Simulation summary

According to r2SCAN on HSE06 geometries, N on O's site next to a vacancy of Al in θ-Al2O3 [C2/m] (charge 0, spin 1, on the Al site with 4 O at a mean 1.77 Å and the O site with 3 Al at a mean 1.83 Å, about Cs symmetry, nucleus: O with 4 Al at 1.79 to 2.02 Å, 3.2 Å from the atom with the most spin) has a quadrupole coupling eQVzz/h of ¹⁷O of 0.79 MHz and a net spin on the atom (in its Voronoi cell) of 0.014 electrons.

According to r2SCAN on HSE06 geometries, a pair made of an Al atom occupying a Zr lattice site and an O vacancy in HZO [Pc] (polar orthorhombic phase, Hf and Zr in alternate (001) planes, charge 0, spin 1/2, on the O site with 2 Hf and 2 Zr at a mean 2.19 Å, about C1 symmetry, nucleus: O with 2 Hf at 2.14 to 2.23 Å and 2 Zr at 2.16 to 2.24 Å, 2.24 Å from the atom with the most spin) has a quadrupole coupling eQVzz/h of ¹⁷O of -1.27 MHz and a net spin on the atom (in its Voronoi cell) of 0.054 electrons.

According to r2SCAN on HSE06 geometries, a Sn atom occupying a Zr lattice site in monoclinic zirconia (charge -1, spin 1/2, about C1 symmetry, nucleus: O with 3 Zr at 2.11 to 2.23 Å and 1 Sn at 2.37 Å, 2.37 Å from the atom with the most spin) (remark: this charge is never the stable one) has a quadrupole coupling eQVzz/h of ¹⁷O of -1.68 MHz and a net spin on the atom (in its Voronoi cell) of 0.047 electrons.

At the r2SCAN on HSE06 geometries level, a pair made of a La atom occupying a Hf lattice site and a Nb atom occupying a Hf lattice site in baddeleyite-type hafnium oxide (charge +2, spin 1, about C1 symmetry, nucleus: O with 3 Hf at 2.13 to 2.16 Å, 1 O at 2.36 Å and 1 La at 2.37 Å, 2.36 Å from the atom with the most spin) (remark: the sign means little, as η is near 1) shows a quadrupole coupling eQVzz/h of ¹⁷O of -0.52 MHz.

According to DD-PBE0 on HSE06 geometries, Al on Si's site next to Si on Hf's site in HfSiO4 [I41/amd] (charge 0, spin 1/2, about C1 symmetry, nucleus: O with 1 Si at 1.63 Å and 2 Hf at 2.13 to 2.24 Å, 4.92 Å from the atom with the most spin) (remark: a lower, rearranged state exists; the sign means little, as η is near 1) has a quadrupole coupling eQVzz/h of ¹⁷O of -2.80 MHz.

According to r2SCAN on HSE06 geometries, a pair made of a Fe atom occupying a Ga lattice site and a Ge atom occupying a Ga lattice site in β-gallium oxide (charge +1, spin 5/2, on the Ga site with 4 O at a mean 1.84 Å and the Ga site with 6 O at a mean 2.00 Å, about C1 symmetry, nucleus: O with 2 Ga at 1.84 to 1.95 Å and 1 Fe at 1.93 Å, 1.93 Å from the atom with the most spin) has a quadrupole coupling eQVzz/h of ¹⁷O of 4.00 MHz and a net spin on the atom (in its Voronoi cell) of 0.177 electrons.

At the DD-PBE0 on HSE06 geometries level, a pair made of a F atom occupying an O lattice site and interstitial H in zircon (ZrSiO4) (charge -1, spin 1/2, about C1 symmetry, nucleus: O with 1 Si at 1.65 Å and 2 Zr at 2.17 to 2.25 Å, 4.49 Å from the atom with the most spin) (remark: the sign means little, as η is near 1) shows a quadrupole coupling eQVzz/h of ¹⁷O of 3.18 MHz.

According to r2SCAN on HSE06 geometries, Mn on Mg's site in MgO [Fm-3m] (charge +1, spin 2, about D4h symmetry, nucleus: O with 1 Mn at 1.98 Å and 5 Mg at 2.12 to 2.26 Å, 1.98 Å from the atom with the most spin, mean of 4 alike) has a quadrupole coupling eQVzz/h of ¹⁷O of -2.99 MHz and a net spin on the atom (in its Voronoi cell) of 0.020 electrons.

At the r2SCAN on HSE06 geometries level, a pair made of a F atom occupying an O lattice site and a F atom occupying an O lattice site in rutile (titanium dioxide) (charge +1, spin 1/2, about C1 symmetry, nucleus: O with 3 Ti at 1.86 to 2.04 Å, 2.04 Å from the atom with the most spin) (remark: this charge is never the stable one; the sign means little, as η is near 1) shows a quadrupole coupling eQVzz/h of ¹⁷O of -1.21 MHz.

At the r2SCAN on HSE06 geometries level, C on O's site in hexagonal La2O3 [P-3m1] (charge 0, spin 1, on the O site with 6 La at a mean 2.73 Å, about C2h symmetry, nucleus: O with 4 La at 2.34 to 2.44 Å, 5.08 Å from the atom with the most spin, mean of 2 alike) shows a quadrupole coupling eQVzz/h of ¹⁷O of -0.46 MHz and a net spin on the atom (in its Voronoi cell) of 0.006 electrons.